Compound; Space group; Case; Functional; Result; experiment
PbBi2S4; R-3m; -; r²SCAN+rVV10; "lattice constant a 4.064 Å; lattice constant c 38.42 Å; density 6.830 g/cm³; mean distance to the nearest neighbour 2.823 Å"; PbBi2S4 (galenobismutite, orthorhombic, Pnma): density = 7.19 g/cm³ (calculated from X-ray cell)
In2Al4As3P3; P3m1; biaxially strained by +1.5% in the (0001) plane; HSE; "lattice constant a 4.098 Å; lattice constant c 19.68 Å; density 3.802 g/cm³; mean distance to the nearest neighbour 2.431 Å; shortest distance from As to its first shell of neighbours 2.443 Å; longest distance from As to its first shell of neighbours 2.640 Å"; -